First-principles data

Y<sub>6</sub>Zn<sub>5</sub>Si (Cmmm, orthorhombic) | r²SCAN | intraband plasma frequency: 2.74 eV | root-mean-square Fermi velocity: 2.76 ×10⁵ m/s | ρλ: 20.3 ×10⁻¹⁶ Ω m² | lowest Drude plasma frequency: 2.34 eV | largest principal value of ω<sub>p</sub>: 2.93 eV | ρ<sub>0λ</sub> along the best axis: 17.5 ×10⁻¹⁶ Ω m²